amorphous SiO2 with 4.1 OH per nm², band of the C-C stretch of CH3 bonded to C (mixed with the N-C stretch of CH3 bonded to N; the higher in wavenumber of 2 such; one mode per cell) at the reacting site before the step O-H* + O-Hf(NEtMe)3* → (O)2Hf(NEtMe)2* + HNEtMe (earlier: Hf(NEtMe)4 binds at O-H and loses NEtMe as HNEtMe), 1.5 nm² cell; rev-vdW-DF2 (remark: not checked against measurements; one small patch, and a learned potential made the glass); per-cell infrared absorption intensity for light polarized normal to the surface 3.5 km/mol